{"compound": "MnFe", "space_group": "Cmmm, #65", "system": "(010)-plane biaxial strain: -2.4%", "method": "DFT (PBEsol)", "remark": "doubtful", "maximum distance from Mn to its first-shell neighbors [Å]": 2.470, "(010) out-of-plane strain [%]": 2.236}
{"compound": "Mo3NbCN3", "space_group": "Amm2", "method": "DFT (PBEsol)", "atomic volume [A^3/atom]": 10}
{"compound": "AgAlS2", "space_group": "P3m1, #156", "system": "+0.5% axial strain in the [11-20] direction", "method": "hybrid DFT (HSE06)", "mean lateral strain ε_lat [%]": -0.125}
{"compound": "FeCo5Ge2", "space_group": "I4/mmm, #139", "method": "DFT (r2SCAN)", "electronic density of states near the Fermi level (within about 0.2 eV) [states/eV per atom]": 0.386, "degree of spin polarisation around EF [%]": -16.96, "largest atomic spin magnetic moment [μB]": 3.117}
{"compound": "chalcopyrite ZnSnP2", "space_group": "I-42d", "system": "-1% biaxial strain in the (001) plane", "method": "B3LYP", "threshold energy for strong absorption (10 per micrometer) [eV]": 2.791, "reflectance at 589 nm [%]": 30.70, "n(589 nm)": 3.480, "extinction coefficient k at 589 nm": 0.132, "n(193 nm)": 2.033, "extinction coefficient k at 193 nm": 2.903}
{"compound": "CaCrO3", "space_group": "Pm-3m, #221", "method": "r²SCAN+rVV10", "remark": "not the ground state", "magnetization M [Bohr magnetons per atom]": 0.4}
{"compound": "As4SiS8", "space_group": "F-43m, #216", "system": "at a pressure of 4.5 GPa", "method": "TASK", "electron band mass [m0]": 0.43}
{"compound": "LaLiCdAs2", "space_group": "P3m1, #156", "system": "(0001)-plane biaxial strain: -0.75%", "method": "DFT (r2SCAN)", "electron band mass [m0]": 0.51}
{"compound": "Sc4Ni3In", "space_group": "R-3m, #166", "system": "fixed Sc4Pd3In cell", "method": "hybrid DFT (HSE06)", "bulk modulus B0 [GPa]": 65}
{"compound": "4H-SiC", "method": "DFT (r2SCAN)", "bulk modulus B0 [GPa]": 228, "observed": "bulk modulus 220 GPa (4H, 300 K)"}
{"compound": "ordered AgAl0.5Ga0.5O2", "space_group": "P2/m, #10", "method": "SevenNet-0 (machine-learned potential)", "G_Hill [GPa]": 45.22, "E_Hill [GPa]": 122.3, "Hill-averaged Poisson ratio": 0.352, "longitudinal wave velocity of the polycrystalline aggregate [km s⁻¹]": 5.502, "polycrystalline transverse sound velocity [km s⁻¹]": 2.630, "θD from elastic constants [K]": 385.1}
{"compound": "Ir3P2", "space_group": "P-4m2, #115", "method": "DFT (PBEsol)", "electronic density of states near the Fermi level (within about 0.2 eV) [states/eV per atom]": 0.627}
{"compound": "zinc-blende SiGe", "space_group": "F-43m", "method": "OFR2", "hole effective mass (harmonic mean over directions) [m0]": 0.161}
{"compound": "GeAs4STe6", "space_group": "P-3m1, #164", "method": "rev-vdW-DF2", "hole effective mass (harmonic mean over directions) [m0]": 0.150}
{"compound": "Ti3Sn", "space_group": "Pmmn, #59", "system": "+1% axial strain in the [001] direction", "method": "DFT (r2SCAN)", "electronic density of states near the Fermi level (within about 0.2 eV) [states/eV per atom]": 1.052, "E_strain [meV per atom]": 0.827, "longitudinal stress in uniaxial tension (+) or compression (−) [GPa]": 1.752}
{"compound": "Ta4AlSn", "space_group": "I422", "method": "DFT-LDA", "electronic density of states near the Fermi level (within about 0.2 eV) [states/eV per atom]": 0.722}
{"compound": "MgHgSn2O6", "space_group": "R3", "method": "vdW-DF-cx", "electron band mass [m0]": 0.21}
{"compound": "LuCoAl4", "space_group": "Cmcm", "method": "PBEsol+DMFT", "largest lasting magnetic moment of any d shell in the paramagnetic regime [μB]": 0.044, "largest instantaneous d-shell magnetic moment [μB]": 1.301, "quasiparticle mass enhancement factor m*/mb": 1.109}
{"compound": "ordered FrNa0.5Li0.5Se", "space_group": "P-4m2, #115", "system": "+1.5% axial strain in the [100] direction", "method": "sX-LDA", "threshold energy for strong absorption (10 per micrometer) [eV]": 3.378, "reflectance at 589 nm [%]": 15.51, "n(589 nm)": 2.299, "extinction coefficient k at 589 nm": 0.001, "n(193 nm)": 1.551, "extinction coefficient k at 193 nm": 1.313}
{"compound": "ordered Ga0.5Al0.5N", "space_group": "Cm, #8", "system": "(001)-plane biaxial strain: -2.4%", "method": "DFT (r2SCAN)", "hole effective mass (harmonic mean over directions) [m0]": 0.642, "E_strain [meV per atom]": 16.80, "average of the two in-plane principal stresses (tension taken as positive) [GPa]": -10.33}
{"compound": "Cu2Ni", "space_group": "P-3m1, #164", "method": "DFT (r2SCAN)", "reflectance at 589 nm [%]": 66.80, "n(589 nm)": 1.910, "extinction coefficient k at 589 nm": 3.814, "n(193 nm)": 1.123, "extinction coefficient k at 193 nm": 1.889}
{"compound": "ordered Ba0.5Sr0.5AuSF", "space_group": "P4mm, #99", "method": "DFT-LDA", "electron band mass [m0]": 0.26}
{"compound": "Na3VTe4", "space_group": "R3m, #160", "system": "at a pressure of 4.5 GPa", "method": "sX-LDA", "atomic volume [A^3/atom]": 25}
{"compound": "Sr2GaP2O8F2", "space_group": "P2_1/c, #14", "system": "(001)-plane biaxial strain: -0.75%", "method": "DFT (r2SCAN)", "E_strain [meV per atom]": 0.697, "average of the two in-plane principal stresses (tension taken as positive) [GPa]": -1.184}